Compound	Space group	Theory	Remark	Result	experiment
TaRh5Zn4	P4/mmm	r²SCAN	-	tantalum 5d density of states at the Fermi energy per eV per tantalum atom 0.57; rhodium 4d density of states at the Fermi energy per eV per rhodium atom 0.48; zinc 3d density of states at the Fermi energy per eV per zinc atom 0.014	-
Lu4Ir7Ge6	Im-3m	r²SCAN	-	lutetium 5d density of states at the Fermi energy per eV per lutetium atom 0.32; lutetium 4f density of states at the Fermi energy per eV per lutetium atom 0.001; iridium 5d density of states at the Fermi energy per eV per iridium atom 0.36; germanium 4s density of states at the Fermi energy per eV per germanium atom 0.007; germanium 4p density of states at the Fermi energy per eV per germanium atom 0.11	-
Ba3Sn11	Immm	r²SCAN	-	mean net atomic charge of Ba from Bader analysis 1.26 e; mean net atomic charge of Sn from Bader analysis -0.34 e	-
Mg3Pd2In2	R-3m	r²SCAN	-	real part ε_1 of the complex permittivity for 633 nm light -4.6; imaginary part of the dielectric function at 633 nm 21	-
LiSnF5	C2/c	r²SCAN	-	E_above_hull 8 meV atom⁻¹; cohesive energy (E_coh) 4.17 eV/atom; density 3.68 g cm⁻³; formation enthalpy with spin-orbit coupling -2.848 eV/atom	-
C2HCsN8	Pc	r²SCAN+rVV10	-	volume 13.3 Å³ per atom	-
K2MoI4Cl2	C2/m	r²SCAN+U+rVV10	-	magnetisation μ_0M 0.075 T	-
LaSc2Al3	P4/mmm	r²SCAN	-	EFG tensor eigenvalue V_zz for La -9.73 ×10²¹ V/m²; asymmetry parameter of the electric field gradient at La 0.00; magnitude of e²qQ/h at the La site 48.5 MHz; La NQR frequency ν_NQR (highest line) 10.4 MHz; EFG tensor eigenvalue V_zz for Sc 0.41 ×10²¹ V/m²; asymmetry parameter of the electric field gradient at Sc 0.00	-
La2CdO2Se2	P42/nmc	HSE	-	theoretical direct band gap 3.03 eV; theoretical SOC-corrected band gap 2.89 eV; theoretical direct band gap with SOC 2.89 eV	band gap 3.3 eV (tetragonal, approximate)
Y4AgSe3	Cmmm	r²SCAN	-	ε_2^inter(0.5 eV) 37; ε_2^inter(0.75 eV) 27; ε_2^inter(1 eV) 26; ε_2^inter(1.25 eV) 17; ε_2^inter(1.5 eV) 12; ε_2^inter(2 eV) 10	-
Na5Ho4Si4O16F	I-4	r²SCAN shifted to the HSE06 gap	-	refractive index n (λ → ∞) 1.69; optical permittivity ε_opt 2.87; index of refraction at 589 nm 1.71; long-wavelength birefringence 0.006; birefringence at 589 nm 0.006; Abbe number 64	-
NiTi(PO4)2	R3	r²SCAN+U	-	modulus of rigidity 63.7 GPa; Young's modulus (Y) 166 GPa; Poisson's ratio ν 0.31; density 3.44 g cm⁻³; B 142 GPa; universal anisotropy factor A_U 0.07	-
Ba3Sc2ZrO9	P-3m1	HSE	-	theoretical band gap in one spin channel 5.79 eV	-
Ag8Zn2In	C2/m	r²SCAN	metallic, and in good metals electrons carry most of the heat	B/G ratio 3.80; longitudinal acoustic velocity 3.70 km s⁻¹; shear sound velocity 1.63 km s⁻¹; average sound velocity 1.84 km s⁻¹; Debye temp. 213 K; κ_min 0.58 W/(m·K)	-
La2ZrIrAs2O2	P-4m2	r²SCAN	metallic, and in good metals electrons carry most of the heat	B/G ratio 2.23; longitudinal acoustic velocity 4.39 km s⁻¹; shear sound velocity 2.33 km s⁻¹; average sound velocity 2.60 km s⁻¹; Debye temp. 288 K; κ_min 0.69 W/(m·K)	-
Sc4BiSbSe2	P2/m	r²SCAN	-	elastic modulus c11 128 GPa; elastic modulus c12 37.3 GPa; elastic modulus c13 54.6 GPa; elastic modulus c22 129 GPa; elastic modulus c23 55.0 GPa; elastic modulus c33 123 GPa	-
RbTlI2	P4/mmm	r²SCAN+rVV10	-	volume 38.8 Å³ per atom	-
Sm2Fe17H3	R-3m	r²SCAN	-	volume 12.2 Å³ per atom	-
ordered CoTe1.5Se0.5	C2/m	r²SCAN+rVV10	-	Se 4p electron count per atom (filled states) 4.4; occupied Se 4p band centre relative to E_F -3.48 eV	-
antiperovskite La3InO	Pm-3m	r²SCAN+rVV10	-	bare intraband plasma frequency ħω_p 3.82 eV; ħω of the lowest plasmon 8.34 eV; localized surface plasmon resonance quality factor −ε_1/ε_2 at 633 nm 0.44; solar absorptance at zero transmittance 41 %; visible transmittance T_vis at a film thickness of 10 nm 28 %; average imaginary part of the interband relative permittivity (800–2500 nm) 27	-
RbCoBr2F	P2_1/m	r²SCAN+U+rVV10	-	closest Co–F contact distance 1.91 angstrom; closest Co–Br contact distance 2.58 angstrom; closest Rb–F contact distance 2.65 angstrom	-
BaLaZnRuO6	P1	r²SCAN	-	Ba 5p electron count per atom (filled states) 5.9; normalized first moment of the occupied Ba 5p projected density of states about the VBM -10.52 eV; La 5d electron count per atom (filled states) 1.2; normalized first moment of the occupied La 5d projected density of states about the VBM -3.12 eV; La 4f electron count per atom (filled states) 0.2; normalized first moment of the occupied La 4f projected density of states about the VBM -2.24 eV	-
VHCl4	C2/c	r²SCAN+U+rVV10	-	magnetization M 0.33 Bohr magnetons per atom	-
KGa3Cl8	C2/m	r²SCAN+rVV10	-	formation enthalpy -1.48 eV/atom	-